{"compound": "Ni2InSeS2", "space_group": "Cc, monoclinic", "method": "r2SCAN shifted to the HSE06 gap", "real part of the refractive index at 589 nm with the electric field 6° off the a axis": 3.79, "RI at 589 nm (along b)": 3.20, "refractive index n for 589 nm light polarised almost normal to the a–b plane": 3.80}
{"compound": "KLiPuBr6", "space_group": "P-31c, trigonal", "method": "HSE06", "calculated E_gap [eV]": 2.23}
{"compound": "Rb3Ho2SbTe6", "space_group": "C2/m, monoclinic", "method": "r2SCAN+rVV10", "density of states effective mass for electrons [m_e]": 2.5, "effective DOS N_c (T = 300 K) [cm⁻³]": 9.7e+19, "energy difference between the first and second conduction bands [eV]": 0.07, "hole effective mass m_h* [m_e]": 1.2, "m*_DOS,h [m_e]": 5.1, "valence band effective density of states N_v at 300 K [cm⁻³]": 2.9e+20}
{"compound": "Ti2GaSi", "space_group": "P2_1/m, monoclinic", "method": "r²SCAN", "average interband ε₂ between 800 and 2500 nm": 28}
{"compound": "Cs2SnSe4", "space_group": "C2/m", "method": "r2SCAN+rVV10", "Cs 5p orbital occupancy per atom": 6.0, "occupied Cs 5p band center relative to the valence band maximum [eV]": -8.02, "Sn 5s orbital occupancy per atom": 1.2, "occupied Sn 5s band center relative to the valence band maximum [eV]": -7.96, "Sn 5p orbital occupancy per atom": 2.1, "Se 4p orbital occupancy per atom": 4.6}
{"compound": "Ca5PtAu2", "space_group": "Pbam, orthorhombic", "method": "r²SCAN", "Ca–Pt nearest-neighbor distance [angstrom]": 2.83, "Ca–Au nearest-neighbor distance [angstrom]": 3.06}
{"compound": "SrZnAl", "space_group": "Cmce, orthorhombic", "method": "r²SCAN", "volume-normalised absorption cross-section of a small spherical particle in water over 400–700 nm [μm²/μm³]": 33, "volume-normalised absorption cross-section of a small spherical particle in water over 700–1350 nm [μm²/μm³]": 4.8}
{"compound": "Rh2TiIn", "space_group": "Fm-3m, cubic", "method": "r²SCAN", "volume-normalised absorption cross-section of a small spherical particle in water over 400–700 nm [μm²/μm³]": 7.1, "volume-normalised absorption cross-section of a small spherical particle in water over 700–1350 nm [μm²/μm³]": 5.0}
{"compound": "Zr2MnFe", "space_group": "Fm-3m, cubic", "method": "r²SCAN", "Zr–Fe nearest-neighbor distance [angstrom]": 2.86, "Zr–Mn nearest-neighbor distance [angstrom]": 2.86}
{"compound": "Ba2SrMg", "space_group": "P4mm, tetragonal", "method": "r²SCAN", "ε_2^inter(0.5 eV)": 46, "ε_2^inter(0.75 eV)": 41, "ε_2^inter(1 eV)": 25, "ε_2^inter(1.25 eV)": 20, "ε_2^inter(1.5 eV)": 15, "ε_2^inter(2 eV)": 7.9}
{"compound": "Ni4GaAl3", "space_group": "P4/mmm, tetragonal", "method": "r²SCAN", "Ni 3d orbital occupancy per atom": 9.0, "occupied Ni 3d band centre relative to E_F [eV]": -2.36, "Ga 4s orbital occupancy per atom": 1.1, "occupied Ga 4s band centre relative to E_F [eV]": -7.92, "Ga 4p orbital occupancy per atom": 2.4, "occupied Ga 4p band centre relative to E_F [eV]": -4.76}
{"compound": "MnFeCl5", "space_group": "C2/c, monoclinic", "method": "r2SCAN+U+rVV10", "m_h* (2° from c) [m_e]": 0.55, "hole effective mass at 2 degrees from the direction perpendicular to the bc plane [m_e]": 1.4, "effective hole mass parallel to b [m_e]": 4.5}